DFT results

| formula | space group | system | method | remark | result |
|---|---|---|---|---|---|
| BeCdSi2P4 | I-4 | electrons | r2SCAN with spin–orbit coupling | - | Seebeck coefficient α for a doping density of 1e+18/cm³ at 600 K -612 μV/K; Seebeck coefficient α for a doping density of 1e+19/cm³ at 600 K -415 μV/K; Seebeck coefficient α for a doping density of 1e+20/cm³ at 600 K -226 μV/K; Seebeck coefficient α for a doping density of 1e+21/cm³ at 600 K -86 μV/K |
| triclinic Al4Ba3O9 | P-1, No. 2 | electron carriers | r2SCAN with spin–orbit coupling | - | Seebeck coefficient α for a doping density of 1e+18/cm³ at 600 K -484 μV/K; Seebeck coefficient α for a doping density of 1e+19/cm³ at 600 K -288 μV/K; Seebeck coefficient α for a doping density of 1e+20/cm³ at 600 K -117 μV/K |
| tetragonal NH4GaF4 (ammonium tetrafluorogallate) | I4/mcm, No. 140 | electron carriers | HSE06 with spin–orbit coupling | - | Seebeck coefficient α for a doping density of 1e+18/cm³ at 600 K -499 μV/K; Seebeck coefficient α for a doping density of 1e+19/cm³ at 600 K -303 μV/K; Seebeck coefficient α for a doping density of 1e+20/cm³ at 600 K -127 μV/K |
| trigonal Ba3ZnTa2O9 (barium zinc tantalum oxide) | P-3m1, No. 164 | electron carriers | r2SCAN with spin–orbit coupling | - | Seebeck coefficient α for a doping density of 1e+18/cm³ at 600 K -636 μV/K; Seebeck coefficient α for a doping density of 1e+19/cm³ at 600 K -440 μV/K; Seebeck coefficient α for a doping density of 1e+20/cm³ at 600 K -259 μV/K; Seebeck coefficient α for a doping density of 1e+21/cm³ at 600 K -135 μV/K |
| hexagonal Ba3Te2O9 | P6_3/mmc, No. 194 | p-type transport | r2SCAN with spin–orbit coupling | - | Seebeck coefficient α for a doping density of 1e+18/cm³ at 600 K 756 μV/K; Seebeck coefficient α for a doping density of 1e+19/cm³ at 600 K 558 μV/K; Seebeck coefficient α for a doping density of 1e+20/cm³ at 600 K 361 μV/K; Seebeck coefficient α for a doping density of 1e+21/cm³ at 600 K 172 μV/K |
| triclinic Zn(AsF6)2 (zinc hexafluoroarsenate) | P-1, No. 2 | p-type transport | HSE06 with spin–orbit coupling | The holes are so heavy that they may hop rather than move in bands, which the calculation assumes | Seebeck coefficient α for a doping density of 1e+18/cm³ at 600 K 869 μV/K; Seebeck coefficient α for a doping density of 1e+19/cm³ at 600 K 670 μV/K; Seebeck coefficient α for a doping density of 1e+20/cm³ at 600 K 472 μV/K; Seebeck coefficient α for a doping density of 1e+21/cm³ at 600 K 274 μV/K |
| monoclinic BiSrO3 | C2/m, No. 12 | electron carriers | HSE06 with spin–orbit coupling | - | Seebeck coefficient α for a doping density of 1e+18/cm³ at 600 K -466 μV/K; Seebeck coefficient α for a doping density of 1e+19/cm³ at 600 K -275 μV/K; Seebeck coefficient α for a doping density of 1e+20/cm³ at 600 K -127 μV/K |
| orthorhombic Ta2SrN4 | Cmcm, No. 63 | electron carriers | HSE06 with spin–orbit coupling | - | Seebeck coefficient α for a doping density of 1e+18/cm³ at 600 K -493 μV/K; Seebeck coefficient α for a doping density of 1e+19/cm³ at 600 K -297 μV/K; Seebeck coefficient α for a doping density of 1e+20/cm³ at 600 K -124 μV/K |